crystal  symmetry  system  functional  remark  surface energy σ [J/m²]  experimental value
(010) TiO2 surface  Pnma, orthorhombic  slab thickness = 7.5 Å  revPBE  -  0.29  TiO2 (rutile, P42/mnm): mean surface energy = 2.2 J/m² (anhydrous surface)
(111) PdTe2 surface  Pa-3, cubic  slab thickness = 7.6 Å  r2SCAN  -  0.47  -
(11-20) CdSnP2 surface  R3m, rhombohedral  slab thickness = 6.3 Å  PBE  -  0.51  -
EuGe2-type CaSi2  P-3m1  (11-20) surface, 3.9 Å film  PET-OMAD-S (machine-learned potential)  doubtful  0.86  -
(0001) C40 VSi2 surface  P6422, hexagonal  slab thickness = 4.2 Å  LDA  doubtful: it includes the strain energy of another functional's geometry  2.41  -
TaNbC2  C2/m  (100) surface, 9.0 Å film  PET-MAD-S 1.6 (machine-learned potential)  -  1.47  -
(11-20) Ti2CN surface  R-3m, rhombohedral  slab thickness = 7.5 Å  r2SCAN  -  3.39  -
(100) AgCuAl surface  Imm2, orthorhombic  slab thickness = 6.0 Å  PBEsol  -  1.48  -
(010) MnFe3 surface  C2/m, monoclinic  slab thickness = 3.6 Å  LDA  doubtful  3.74  -
(10-10) CaGa2 surface  P63/mmc, hexagonal  slab thickness = 11.5 Å  PBEsol  doubtful: the cells may differ in a second way, such as a distortion that only some of them made, so their differences needn't come from the stated change  1.29  -
(100) CsO3Cl surface  Pmn21, orthorhombic  slab thickness = 9.8 Å  PBE  -  0.12  -
θ-Al2O3  C2/m  (100) surface, 11.6 Å film  LDA  doubtful: it includes the strain energy of another functional's geometry  1.18  Al2O3 (phase not stated): mean surface energy = 0.905 J/m² (polycrystal)